DFT results

At the CHGNet 0.3.0 (machine-learned potential) level, Ni3Cu2SbO8 [R-3m] shows an elastic constant C44 of 20.16 GPa, a Poisson's ratio (Hill average) of 0.418, a longitudinal speed of sound in a polycrystal of 4.622 km/s, a transverse speed of sound in a polycrystal of 1.737 km/s and an elastic Debye temperature of 264.9 K.
At the MACE-MPA-0 (machine-learned potential) level, wurtzite GaP [P63mc] shows an elastic constant C44 of 35.96 GPa.
According to PBEsol, PbMgLi2 [Fm-3m] (with the lattice vectors of Li2CdPb) has an elastic constant C44 of 41.20 GPa and a Poisson's ratio (Hill average) of 0.243.
At the PET-OMAD-S (machine-learned potential) level, WSnLi2O6 [P4/m] shows an elastic constant C44 of 58.63 GPa.
At the LDA level, trigonal Te [P3121] shows an elastic constant C44 of 49.19 GPa and a Poisson's ratio (Hill average) of 0.239. As measured, Te (P3121) has a C44 of 31.2 GPa (trigonal, single crystal) and a Poisson's ratio of 0.33 (hexagonal).
According to PET-OMAD-S (machine-learned potential), PbC3 [P-4m2] (on the lattice of GeC3) has an elastic constant C44 of 127.5 GPa, a Poisson's ratio (Hill average) of 0.410, a longitudinal speed of sound in a polycrystal of 7.052 km/s, a transverse speed of sound in a polycrystal of 2.756 km/s and an elastic Debye temperature of 455.4 K.
According to PET-OMAD-S+D3(BJ) (machine-learned potential), WMoS2Se2 [P-6m2] has an elastic constant C44 of 28.07 GPa.
According to MACE-MPA-0 (machine-learned potential), TaNbO4 [P-421m] has an elastic constant C44 of 69.15 GPa, a Poisson's ratio (Hill average) of 0.366, a longitudinal speed of sound in a polycrystal of 6.710 km/s, a transverse speed of sound in a polycrystal of 3.087 km/s and an elastic Debye temperature of 450.8 K.
At the PBE level, AlGaInSb3 [P3m1] (remark: doubtful) shows an elastic constant C44 of 21.70 GPa, a Poisson's ratio (Hill average) of 0.290, a Vickers hardness (empirical estimate) of 3.159 GPa, a longitudinal speed of sound in a polycrystal of 3.778 km/s, a transverse speed of sound in a polycrystal of 2.055 km/s and an elastic Debye temperature of 214.5 K.
At the PET-OMat-S (machine-learned potential) level, Al3Cu2Pt [P4/mmm] shows an elastic constant C44 of 76.11 GPa and a Poisson's ratio (Hill average) of 0.403.
According to PET-OMat-S (machine-learned potential), MoZrN2 [P-3m1] has an elastic constant C44 of 183.6 GPa, a Poisson's ratio (Hill average) of 0.261, a longitudinal speed of sound in a polycrystal of 7.556 km/s, a transverse speed of sound in a polycrystal of 4.300 km/s and an elastic Debye temperature of 636.1 K.
At the SevenNet-0+D3(BJ) (machine-learned potential) level, Sb2Te3 [R-3m] shows an elastic constant C44 of 14.15 GPa and a Poisson's ratio (Hill average) of 0.371.
At the GFN1-xTB (tight binding) level, ordered AlP0.5As0.5 [R-3m] shows an elastic constant C44 of 54.06 GPa, a Poisson's ratio (Hill average) of 0.312, a longitudinal speed of sound in a polycrystal of 5.932 km/s, a transverse speed of sound in a polycrystal of 3.101 km/s and an elastic Debye temperature of 403.5 K.
According to SevenNet-0 (machine-learned potential), LuMn2AlAs [I4mm] has an elastic constant C44 of 34.86 GPa and a Poisson's ratio (Hill average) of 0.378.
At the LDA level, B2 AlRh shows an elastic constant C44 of 123.2 GPa, a Poisson's ratio (Hill average) of 0.301, a longitudinal speed of sound in a polycrystal of 6.587 km/s, a transverse speed of sound in a polycrystal of 3.513 km/s and an elastic Debye temperature of 498.5 K.
According to PET-MAD-S 1.6 (machine-learned potential), Al2NP [P3m1] has an elastic constant C44 of 61.67 GPa, a Poisson's ratio (Hill average) of 0.268, a Vickers hardness (empirical estimate) of 10.15 GPa, a longitudinal speed of sound in a polycrystal of 8.772 km/s, a transverse speed of sound in a polycrystal of 4.939 km/s and an elastic Debye temperature of 664.9 K.
According to PET-OMat-S (machine-learned potential), hexagonal diamond Si has an elastic constant C44 of 54.64 GPa, a Poisson's ratio (Hill average) of 0.220, a Vickers hardness (empirical estimate) of 9.566 GPa, a longitudinal speed of sound in a polycrystal of 8.788 km/s, a transverse speed of sound in a polycrystal of 5.267 km/s and an elastic Debye temperature of 634.7 K. Experiment gives Si (Fd-3m) a Poisson's ratio of 0.28 (298 K), a microindentation hardness of 1150 kgf/mm², a longitudinal speed of sound of 8.4 km/s (298 K) and a transverse speed of sound of 5.41 km/s. Experiment gives Si (phase not stated) a Debye temperature of 625 K (100 to 300 K, calorimetric, chosen to fit specific heat at 100-300 K).
According to PET-MAD-S 1.6+D3(BJ) (machine-learned potential), In4TeSeS2 [P3m1] has an elastic constant C44 of 10.20 GPa.
At the EAM (force field) level, Ag3W [I4/mmm] (remark: doubtful: it relaxed to a cell whose proportions differ from the given one's by over 8%) shows an elastic constant C44 of 60.98 GPa, a Poisson's ratio (Hill average) of 0.360, a longitudinal speed of sound in a polycrystal of 3.809 km/s, a transverse speed of sound in a polycrystal of 1.782 km/s and an elastic Debye temperature of 231.2 K.
According to SevenNet-l3i5 (machine-learned potential), Ta2AuLiO6 [R3] has an elastic constant C44 of 47.39 GPa, a Poisson's ratio (Hill average) of 0.307, a longitudinal speed of sound in a polycrystal of 4.533 km/s, a transverse speed of sound in a polycrystal of 2.392 km/s and an elastic Debye temperature of 347.8 K.
According to PBE, Ag has an elastic constant C44 of 41.07 GPa, a Poisson's ratio (Hill average) of 0.365, a longitudinal speed of sound in a polycrystal of 3.565 km/s, a transverse speed of sound in a polycrystal of 1.643 km/s and an elastic Debye temperature of 211.0 K. When it is measured, the C44 is 43.7 GPa (single crystal, 293 K, isothermal), the Poisson's ratio is 0.38 (bulk), the longitudinal speed of sound is 3.65 km/s (isotropic), the transverse speed of sound is 1610 m/s, or 1.61 km/s (298 K) and the Debye temperature is 225 K (bulk).
According to RPBE, Hf2Co [Fm-3m] has an elastic constant C44 of 10.82 GPa and a Poisson's ratio (Hill average) of 0.398.
According to PET-OMat-S (machine-learned potential), Al2LaN3 [P-3m1] has an elastic constant C44 of 72.46 GPa.
At the PET-MAD-S 1.6+D3(BJ) (machine-learned potential) level, NaLiZrMoO6 [R3] shows an elastic constant C44 of 41.49 GPa.